DFT results

Compound; Symmetry; Theory; Result
La2NiCu3Ga4; P-4m2; r²SCAN; "ε_2 at 0.5 eV excluding the intraband (Drude) term 86; ε_2 at 0.75 eV excluding the intraband (Drude) term 46; ε_2 at 1 eV excluding the intraband (Drude) term 29; ε_2 at 1.25 eV excluding the intraband (Drude) term 24; ε_2 at 1.5 eV excluding the intraband (Drude) term 18; ε_2 at 2 eV excluding the intraband (Drude) term 15"
ErPt2Si2; P4/nmm; r²SCAN; "ε_2 at 3 eV excluding the intraband (Drude) term 10; ε_2 at 5 eV excluding the intraband (Drude) term 8.8"
copper monoselenide; F-43m, #216; r²SCAN; "ε_2 at 0.5 eV excluding the intraband (Drude) term 12; ε_2 at 0.75 eV excluding the intraband (Drude) term 23; ε_2 at 1 eV excluding the intraband (Drude) term 6.9; ε_2 at 1.25 eV excluding the intraband (Drude) term 3.3; ε_2 at 1.5 eV excluding the intraband (Drude) term 1.7; ε_2 at 2 eV excluding the intraband (Drude) term 0.84"
Ga₃Ru₃Sc₂; Pmmm, #47; r²SCAN; "ε_2 at 0.5 eV excluding the intraband (Drude) term 87; ε_2 at 0.75 eV excluding the intraband (Drude) term 51; ε_2 at 1 eV excluding the intraband (Drude) term 31; ε_2 at 1.25 eV excluding the intraband (Drude) term 26; ε_2 at 1.5 eV excluding the intraband (Drude) term 22; ε_2 at 2 eV excluding the intraband (Drude) term 21"